Formula; Space group; System; Method; Remark; Result
GaCoZr; P-62m; single copper impurity atom; r2SCAN; it replaces Co; "heat of solution at saturation -0.14 eV; change of volume 1.9 Å³ per solute atom"
(101) ZrYSb surface; I4/mmm; top layer a half layer of Zr, then Y; r2SCAN+rVV10; -; outer atoms move out from slab middle (Zr) -0.21 Å